DFT results

Formula & Symmetry & System & Theory & Result \\
\hline
Co₉Hf₂Zr(112̄6) slab & R3̄m & - & DFT-r2SCAN & surface energy 2.39 J/m² \\
BaGd2NiO5 & Immm & - & r2SCAN+U & shear modulus 70 GPa; Young's modulus 181 GPa \\
CaCuN & P4/mmm & - & r2SCAN+rVV10 & magnetic moment 0.00 μB per atom \\
stannite Cu2HgGeTe4 & I-42m & - & HSE06 with spin-orbit coupling where it matters, at 300 K & density-of-states mass of the electrons in HSE06 0.25 mₑ \\
RbCeTe2 & R-3m & (10-14) surface & r2SCAN+rVV10 & ionization energy 3.99 eV \\
O₄PbSi & P3₁21 & - & DFT-r2SCAN & calculated band gap 1.91 eV \\
ilmenite-type MnO₃Zn & - & - & r2SCAN+U & formation energy -1.82 eV per atom \\
P₄Se₅ & P2₁ & - & a fit to the RPA's screening (on r2SCAN's bands) & inverse range of the screening 1.19 Å⁻¹ \\
Ga₂GeMgN₄ & I4̄2m & - & DFT-HSE06 & calculated least direct gap 3.43 eV \\
Cd₂O₄Zr & C2/m & - & DFT-r2SCAN & magnetic moment 0.00 μB per atom \\
HfPS & Immm & - & Boltzmann equation in r2SCAN & share of the lattice thermal conductivity that is tunnelling between modes at 300 K by the Boltzmann equation in r2SCAN 0.61 %; mean width of the phonons, as a share of their frequency, at 300 K by the Boltzmann equation in r2SCAN 0.60 % \\
Ag₄BaSe₃ & Cmcm & - & strained cells' stresses (r2SCAN+rVV10) & longitudinal modulus, as AMSET was given it 71 GPa \\